DFT results

Q: What does DFT (r2SCAN) give for monoclinic Na5O6Te (No. 12)?
A: The nearest-neighbour bond length d(Te–O) is 1.94 Å and the nearest-neighbour bond length d(Na–O) is 2.29 Å.